Calculated properties

r2SCAN meta-GGA gives CaRh3GaSn (P-6m2) a formation energy from the elements of -0.62 eV atom⁻¹. r2SCAN+rVV10 predicts that Sr4SbAsBr2 (P2/m) has a formation energy from the elements of -1.76 eV atom⁻¹. r2SCAN meta-GGA predicts that Ba2MgWN4 (Pmmn) has a formation energy from the elements of -1.08 eV atom⁻¹. r2SCAN+rVV10 gives Cs2Pd2ThTe4 (C2/m) a formation energy from the elements of -1.05 eV atom⁻¹. r2SCAN+rVV10 gives ZrSe2S (P21/m) a formation energy from the elements of -1.28 eV atom⁻¹. r2SCAN+rVV10 predicts that InPuCl5 (C2/c) has a formation energy from the elements of -1.77 eV atom⁻¹. r2SCAN meta-GGA predicts that Ca2AlNbO6 (P21/c) has a formation energy from the elements of -3.29 eV atom⁻¹. r2SCAN+U gives Cs2KCeCl6 (Fm-3m) a formation energy from the elements of -2.46 eV atom⁻¹. r2SCAN meta-GGA gives LaPd3P2 (C2/m) a formation energy from the elements of -1.00 eV atom⁻¹. r2SCAN+rVV10 gives BiPS4 (Ibca) a formation energy from the elements of -0.39 eV atom⁻¹. r2SCAN+U+rVV10 gives NaV2Cl8 (C2/m) a formation energy from the elements of -1.39 eV atom⁻¹. r2SCAN+rVV10 gives Cs2HgNbCl6 (C2/m) a formation energy from the elements of -1.74 eV atom⁻¹. r2SCAN+rVV10 predicts that SrLa2SnN (P4/mmm) has a formation energy from the elements of -1.12 eV atom⁻¹. r2SCAN+rVV10 predicts that KTl2UTe4 (P2/m) has a formation energy from the elements of -0.73 eV atom⁻¹. r2SCAN meta-GGA gives BaPd4BiAs2 (P4/mmm) a formation energy from the elements of -0.57 eV atom⁻¹. r2SCAN meta-GGA predicts that MgPt3Ga2 (P6/mmm) has a formation energy from the elements of -0.74 eV atom⁻¹.